- Be2Hg5Cd3S2Te8 in Pm: r2SCAN0 (remark: doubtful: it includes the strain energy of another functional's geometry) ΔE_mix vs. R3m Cd4BeSTe4 and R3m Hg4BeSTe4 -4.965 meV atom⁻¹